formula	space group	functional	electronic permittivity	ionic permittivity	refractive index	birefringence	reflectance below the gap	electronic polarisability [Å³ per formula unit]
Ca2ZrSnN4	P2/m	DFT (r2SCAN)	7.59	50.9	2.75	0.350	0.218	17.4